DFT results

Q: What does r2SCAN give for Al2As4Ba2Ca (C2/m)?
A: The E_f is -1.2 eV/atom.

Task: estimate the HSE06 result for CuSi2 (P4/mmm).
Answer: E_f 0.3 eV/atom